Computed values

C [Fd-3m], Al on C's site next to S on C's site, charge 0, spin 1/2, about Cs symmetry, nucleus: S with 3 C at 1.71 to 1.72 Å and 1 Al at 2.01 Å, part of the defect and with the most spin by HSE06 hybrid DFT -> quadrupole coupling eQVzz/h of ³³S 34.0 MHz, field-gradient asymmetry η 0.15, net spin on the atom (in its Voronoi cell) 0.321 electrons, net s spin on the atom (in its PAW sphere) 0.046 electrons, net p spin on the atom (in its PAW sphere) 0.097 electrons, net d spin on the atom (in its PAW sphere) 0.115 electrons
diamond cubic Si, substitutional Pt impurity next to a substitutional S impurity, charge 0, spin 1, about C3v symmetry, nucleus: S with 3 Si at 2.32 Å and 1 Pt at 2.42 Å, part of the defect, 2.42 Å from the atom with the most spin by PBEsol on HSE06 geometries (remark: the ground state is unsure; a mean over unlike nuclei or directions; not a gapped ground state in this method; sensitive to the k-mesh) -> quadrupole coupling eQVzz/h of ³³S 14.7 MHz, net spin on the atom (in its Voronoi cell) 0.053 electrons
3C-GaP, substitutional S impurity at the P site next to a substitutional S impurity at the P site, charge +1, spin 1/2, about C2v symmetry, nucleus: S with 4 Ga at 2.38 to 2.53 Å, part of the defect, 2.53 Å from the atom with the most spin, mean of 2 alike by r²SCAN on HSE06 geometries (remark: this charge is never the stable one) -> quadrupole coupling eQVzz/h of ³³S 5.74 MHz, net spin on the atom (in its Voronoi cell) 0.104 electrons
alpha-quartz SiO2 [P3221, #154], substitutional S impurity at the O site next to interstitial Cu, charge 0, spin 1/2, about C1 symmetry, nucleus: S with 2 Si at 2.04 to 2.42 Å and 1 Cu at 2.22 Å, part of the defect, 2.22 Å from the atom with the most spin by PBEsol on HSE06 geometries (remark: this charge is never the stable one) -> quadrupole coupling eQVzz/h of ³³S 14.8 MHz, net spin on the atom (in its Voronoi cell) 0.225 electrons
wurtzite ZnO [P63mc], Li on Zn's site next to S on O's site, charge 0, spin 1/2, about Cs symmetry, nucleus: S with 3 Zn at 2.28 to 2.30 Å and 1 Li at 2.43 Å, part of the defect and with the most spin by HSE06 hybrid DFT (remark: this charge is never the stable one) -> quadrupole coupling eQVzz/h of ³³S -33.5 MHz, field-gradient asymmetry η 0.02, net spin on the atom (in its Voronoi cell) 0.599 electrons, net s spin on the atom (in its PAW sphere) 0.013 electrons, net p spin on the atom (in its PAW sphere) 0.390 electrons